Calculated properties

InGaZnO$_{4}$ in a low-density amorphous state at 5.24 g/cm³, In atom (bonded to 5 O; 3.85 Å from the defect) at an O vacancy holding one H (charge +1; as H on metal; the missing O was bonded to 2 Ga and 1 Zn; nearest metals Ga at 1.8 Å, Ga at 2.1 Å, Zn at 2.7 Å, In at 3.6 Å and In at 3.9 Å) by LAK on r²SCAN geometries (remark: such values missed their lab check, which had only other elements; a learned potential made the glass) → quadrupole coupling C_Q of ¹¹⁵In -210 MHz
amorphous In-Ga-Zn-O (In:Ga:Zn = 2:1:1), In atom (bonded to 7 O; 2.93 Å from the defect) at interstitial H (charge +1; as a hydroxyl; nearest metals Zn at 2.3 Å, In at 2.6 Å, In at 2.7 Å, In at 2.9 Å and In at 2.9 Å) by HSE06 on r²SCAN geometries (remark: such values missed their lab check, which had only other elements; a learned potential made the glass; the sign means little, as η is near 1) → quadrupole coupling C_Q of ¹¹⁵In 174 MHz
the reaction Mo(CO)2* → Mo(CO)* + CO* on Si-terminated hexagonal MoSi2(10-11) by harmonic transition-state theory on RPBE//rev-vdW-DF2 (remark: only an estimate, as no saddle converged) → log10 of the backward rate constant in s⁻¹ (300 °C, per site at unit coverages) 10.2
tetragonal (P42/nmc) HfO$_{2}$ co-doped with 6.25 at.% Ca and 6.25 at.% Mo (cation basis), stress-free, Hf$_{28}$Ca$_{2}$Mo$_{2}$O$_{64}$ SQS supercell, one configuration by r2SCAN (remark: not checked against measurements; the tetragonal cell is distorted, and is tetragonal only on average) → shortest edge of the pseudocubic cell 5.085 Å, middle edge of the pseudocubic cell 5.113 Å, longest edge of the pseudocubic cell 5.185 Å
gas-phase ion-pair formation e⁻ + Sn(O)Me2 → SnMe2⁺ + O⁻ + e⁻ by r²SCAN-D4//ωB97X-D3(BJ) (remark: not checked against measurements) → thermochemical threshold energy at 0 K 9.86 eV
β-Si3N4(0001) with 6.0 NH2 and 6.0 NH per nm², band of the bend of NH bonded to two Si (mixed with the antisymmetric Si-N stretch of NH bonded to two Si; the 2nd highest in wavenumber of 3 such; one mode per cell) at the reacting site after the step Mo(CO)6 → Mo(CO)5* + CO, 1.5 nm² cell by rev-vdW-DF2 (remark: such values missed their lab check in r2SCAN+rVV10; the product may have lower forms) → harmonic wavenumber 1131 cm-1
ZnO (zinc oxide) (P6$_{3}$mc), I1 stacking fault on (0001), p-type, carrier concentration 10×10²⁰ cm⁻³ by LDA on r²SCAN geometries (remark: not checked against measurements) → fault energy 25.5 mJ/m²
La$_{3}$Pd$_{4}$Ge$_{4}$ (Immm), structure optimized with r2SCAN, axes chosen so that c > b > a by r2SCAN → ballistic conductance per area (across the (001) plane) 0.257 ×10¹⁵ S/m², ballistic conductance per area (across the (100) plane) 0.516 ×10¹⁵ S/m², ballistic conductance per area (across the (010) plane) 0.424 ×10¹⁵ S/m², ballistic conductance per area (across the (110) plane) 0.474 ×10¹⁵ S/m², ballistic conductance per area (across the (101) plane) 0.515 ×10¹⁵ S/m², ballistic conductance per area (across the (011) plane) 0.422 ×10¹⁵ S/m²
clean (100) surface of TiN, C atom (bonded to 3 H and N; one of 4 alike) of intact adsorbed SiMe2(NMe2)2, adsorbed at a surface density of 0.86 × 10¹⁴ per cm² by r²SCAN ΔSCF on r²SCAN+rVV10 geometries (remark: its lab check passed, but had no case like this; the hole is probably overscreened in this small cell) → core-level C 1s binding energy (from the Fermi level, calibrated to one measured line) 287.17 eV
α-ThSi2-type calcium disilicide, r2SCAN-optimized geometry by PBEsol + Boltzmann transport with a constant relaxation time (remark: the same calculation in r2SCAN missed its lab check on Hall coefficients for a constant mean free path) → ordinary weak-field Hall coefficient at 295 K (negative if electron-like) (field along a) 1.48 ×10⁻¹⁰ m³/C, ordinary weak-field Hall coefficient at 295 K (negative if electron-like) (field along c) 1.96 ×10⁻¹⁰ m³/C, ordinary weak-field Hall coefficient at 295 K (negative if electron-like) (averaged over directions) 1.64 ×10⁻¹⁰ m³/C
post-reactive complex in the gas-phase abstraction reaction of H atoms with RuOF$_{4}$ to give RuOF$_{3}$ and HF, total electron spin 1/2 by ωB97X-D3(BJ) → Ru-F distance (bond that the reaction breaks) 2.31 Å, Ru-F Mayer bond order (bond that the reaction breaks) 0.22, H-F distance (bond that the reaction forms) 0.94 Å, H-F Mayer bond order (bond that the reaction forms) 0.91
α-cristobalite SiO2(101) with 4.9 single silanols per nm², C atom (in CH3Cl2HfO; bonded to 3 H and O) of the adsorbed product of the step O-HfCl3* + MeOH → O-HfCl2(OMe)* + HCl (earlier: HfCl4 binds at O-H and loses Cl as HCl), coverage 0.61 per nm² by r²SCAN on r²SCAN+rVV10 geometries (remark: the product may have lower forms) → Bader charge of C (ground state) 0.51 e, Bader charge of C (with the core hole, counting its charge) -0.52 e, adsorbate's gain of Bader electrons with the core hole (which overstates the charge transfer) 0.09
α-titanium, vacancy-assisted diffusion of substitutional Mg on Ti sites, path: the lowest for long-range travel within one plane by RPBE (remark: a rival form or path lies close; the same calculation in PBEsol missed its lab check) → lowest principal value of the saddle's elastic dipole less the ground state's orientation average (positive if it expands the crystal) -6.2 eV, middle principal value of the saddle's elastic dipole less the ground state's orientation average (positive if it expands the crystal) -0.5 eV, highest principal value of the saddle's elastic dipole less the ground state's orientation average (positive if it expands the crystal) 3.9 eV
one Pb atom on free-standing graphene with a six-atom hole (one ring) whose 6 rim atoms each carry one H, at the transition state for passing through by r²SCAN+rVV10 → deformation energy of the sheet 2.36 eV
SiGe (F-43m) with N replacing 3.7% of the Si atoms (8.7×10²⁰ cm⁻³), ordered alloy, periodically repeated neutral dopants, lattice constants fixed at the undoped r2SCAN values, no SOC by r2SCAN (remark: not checked against measurements) → energy of the conduction valley at L relative to the band edge (undoped host) 0.421 eV, change on doping in the energy of the conduction valley at L relative to the band edge 0.118 eV
one Zr adatom on free-standing monolayer 1H-MoS$_{2}$ with a 21.8° pentagon-heptagon tilt boundary containing S-S bonds, at its adsorption site by r²SCAN+rVV10 → Bader charge of Zr 1.80 e, Hirshfeld moment of Zr 0.06 μB, net spin moment 2 μB, shortest Zr-S distance 2.37 Å, shortest Zr-Mo distance 3.03 Å